Calculated properties

| Crystal | Case | Theory | Remark | Result |
|---|---|---|---|---|
| SiO₂(101) (α-cristobalite, 4.9 single silanols/nm²) | band of the Mo-C stretch of CH3 bonded to Mo (one mode per cell) at the reacting site after the step O-MoCl4* + AlMe3 → O-MoMeCl3* + AlMe2Cl (earlier: MoCl5 binds at O-H and loses Cl as HCl), 1.6 nm² surface cell | DFT (PBEsol) | the product may have lower forms | mean internuclear distance r of the bonds taking part in the stretch 2.086 Å |
| GaN(101̄0) slab with a single H adsorbed on every top-layer N and a single NH₂ on every top-layer Ga | band of the symmetric C-H stretch of CH3 bonded to Si (3 modes per cell) at the reacting site after the step N-H* + SiMe3(NMe2) → N-SiMe3* + HNMe2, 1.0 nm² surface cell | rev-vdW-DF2 | the product may have lower forms | mean internuclear distance r of the bonds taking part in the stretch 1.103 Å |
| hydroxylated α-Al2O3(0001), with 15.3 bridging OH per nm² | band of the Al-O stretch of OH bonded to two Al (mixed with the bend of OH bonded to two Al; one mode per cell) at the reacting site before the step O-H* + (O)2MoF4* → (O)3MoF3* + HF (earlier: MoF6 binds at O-H and loses F as HF, then the grafted group loses F as HF to another O-H), 1.4 nm² cell | rev-vdW-DF2 | - | mean internuclear distance r of the bonds taking part in the stretch 1.812 Å |
| amorphous InGaZnO₄ surface model (OH coverage = 6.9 nm⁻²) | band of the O-H stretch of weakly hydrogen-bonded OH bonded to two Zn (one mode per cell) at the reacting site before the step O-SiH3* + H2O → O-SiH2(OH)* + H2 (earlier: SiH3(NiPr2) binds at O-H and loses NiPr2 as HNiPr2), 1.2 nm² surface cell | r2SCAN+rVV10 | one small patch, and a learned potential made the glass | mean internuclear distance r of the bonds taking part in the stretch 0.969 Å; k_∥ (Cartesian, interatomic, along the bond) 46.9 eV/Å²; hydrogen-bonded H···O separation 2.32 Å |
| Si(100)-(2×1), with one H on each dimer atom | band of the antisymmetric N-C stretch of CH2 bonded to C and N (mixed with the rock of CH3 bonded to C; rock of CH2 bonded to C and N; 6 modes per cell) at the reacting site after the step Si-H* + Hf(NEt2)4 → Si-Hf(NEt2)3* + HNEt2, 1.2 nm² cell | rev-vdW-DF2 | the product may have lower forms | mean internuclear distance r of the bonds taking part in the stretch 1.459 Å |
| pristine Mo(110) slab | band of the C-H stretch of CH3 bonded to Al and Mo (the lower in wavenumber of 2 such; one mode per cell) at the reacting site after the step AlMe3 → AlMe2* + Me*, 1.1 nm² surface cell | rev-vdW-DF2 | the product may have lower forms | mean internuclear distance r of the bonds taking part in the stretch 1.129 Å |
| amorphous HfO₂ surface model (OH coverage = 6.7 nm⁻²) | band of the antisymmetric Hf-O stretch of O bonded to two Hf (mixed with the bend of OH bonded to two Hf; one mode per cell) at the reacting site after the step O-H* + HfCl4 → O-HfCl3* + HCl, 1.2 nm² surface cell | rev-vdW-DF2 | one small patch, and a learned potential made the glass; the product may have lower forms | mean internuclear distance r of the bonds taking part in the stretch 1.916 Å |
| β-Si₃N₄(0001) with 6.0 OH/nm² and 6.0 NH/nm² | band of the antisymmetric Hf-Cl stretch of Cl bonded to Hf (2 modes per cell) at the reacting site after the step O-H* + HfCl4 → O-HfCl3* + HCl, 1.5 nm² surface cell | HSE06-D3(BJ) | the product may have lower forms | mean internuclear distance r of the bonds taking part in the stretch 2.308 Å |
| pristine Ru(0001) slab | band of the Pt-C stretch of CH3 bonded to Pt (mixed with the skeletal bend at C bonded to three C and Pt; skeletal bend at CH bonded to two C, Pt and Ru; one mode per cell) at the reacting site after the step Pt(MeCp)Me3 → C9H15Pt* + H* (Pt(MeCp)Me3 dissociates at a C-H bond of the ring's methyl), 1.0 nm² surface cell | DFT (PBEsol) | the product may have lower forms | mean internuclear distance r of the bonds taking part in the stretch 2.035 Å |
| pristine Rh(111) slab | band of the symmetric Rh-C stretch of CH3 bonded to two Rh (one mode per cell) at the reacting site before the step Me* + H* → CH4 (earlier: CH4 dissociates at a bond to H), 1.0 nm² surface cell | rev-vdW-DF2 | - | mean internuclear distance r of the bonds taking part in the stretch 2.157 Å |